Simulation summary

1. ScZnIn (space group P-62m): r2SCAN modulus of rigidity (G) 41 GPa, elastic modulus (E) 104 GPa
2. Mg2CrNb2O8 (space group C2/c): r2SCAN modulus of rigidity (G) 71 GPa, elastic modulus (E) 181 GPa
3. monoclinic Y₂MoO₆: r²SCAN+U modulus of rigidity (G) 57 GPa, elastic modulus (E) 149 GPa
4. orthorhombic La₃FeO₆ (space group Cmc2₁, orthorhombic): r2SCAN modulus of rigidity (G) 46 GPa, elastic modulus (E) 124 GPa
5. CaCe2ThN4 (space group I4/mmm): r2SCAN modulus of rigidity (G) 75 GPa, elastic modulus (E) 187 GPa
6. β-NaFeO2-type cadmium germanium nitride: r2SCAN modulus of rigidity (G) 76 GPa, elastic modulus (E) 196 GPa
7. monoclinic MgSc₄S₇ (space group Cm, monoclinic): r²SCAN+rVV10 modulus of rigidity (G) 46 GPa, elastic modulus (E) 117 GPa
8. T2-V₅SiB₂: r2SCAN modulus of rigidity (G) 187 GPa, elastic modulus (E) 445 GPa
9. tetragonal CaMn₂F₆ (space group P4₂/mnm, tetragonal): r²SCAN+U modulus of rigidity (G) 27 GPa, elastic modulus (E) 75 GPa
10. tetragonal YPb₂ (space group I4₁/amd, tetragonal): r2SCAN modulus of rigidity (G) 21 GPa, elastic modulus (E) 55 GPa
11. trigonal Cs₃KHg₂F₉ (space group P3̄m1, trigonal): r²SCAN+rVV10 modulus of rigidity (G) 15 GPa, elastic modulus (E) 41 GPa
12. SrAlGeF (space group P4/nmm): r2SCAN modulus of rigidity (G) 35 GPa, elastic modulus (E) 87 GPa
13. Fe4Al (space group I4/m): r2SCAN modulus of rigidity (G) 74 GPa, elastic modulus (E) 191 GPa
14. cubic CuRh₂Se₄ (space group Fd3̄m, cubic): r²SCAN+rVV10 modulus of rigidity (G) 26 GPa, elastic modulus (E) 71 GPa
15. rhombohedral perovskite BiAlO₃: r²SCAN+rVV10 modulus of rigidity (G) 79 GPa, elastic modulus (E) 200 GPa
16. monoclinic Ge₂MoO₅ (space group P2₁/c, monoclinic): r2SCAN modulus of rigidity (G) 8 GPa, elastic modulus (E) 20 GPa